Calculated properties

1. SrMg2Pt (space group R3m): LDA average DOS within approximately ±0.2 eV of the Fermi level 0.537 states/eV per atom, average v<sub>F</sub> 5.982 10⁵ m/s
2. Ta<sub>2</sub>W<sub>4</sub>CN<sub>5</sub> (space group P3m1), titanium substituting for tungsten (site 1 of 4), with 6.25% titanium: vdW-DF2 average DOS within approximately ±0.4 eV of the Fermi level 0.365 states/eV per atom
3. Co<sub>5</sub>Cu<sub>2</sub> (space group P3m1): LDA average DOS within approximately ±0.4 eV of the Fermi level 0.990 states/eV per atom, spin polarization near the Fermi level -36.81 %, largest local spin magnetic moment μ<sub>spin</sub> 1.534 Bohr magnetons
4. spinel Mg<sub>2</sub>VO<sub>4</sub>, zirconium substituting for magnesium, substituted fraction x = 1/8: PBEsol a-axis length 8.426 Å, average nearest-neighbor distance at the 6-coordinate dopant site 2.088 Å, ΔV/V (per-atom volumes) 3.574 %
5. A15 Mo3Ge (space group Pm-3n), Nb substituting for Mo, 1 in 24: r2SCAN average DOS within approximately ±0.4 eV of the Fermi level 0.477 states/eV per atom
6. Pd<sub>5</sub>Se (space group C2/m): PBEsol average DOS within approximately ±0.2 eV of the Fermi level 0.739 states/eV per atom
7. CdHg3STe3 (space group R3m), Cu substituting for Cd, 1 in 4: PET-OMat-S (machine-learned potential) substitution energy 0.85 eV
8. NbSn2PtTe4Se4 (space group P2/m): SCAN+rVV10 cell volume per atom 27.4 A^3/atom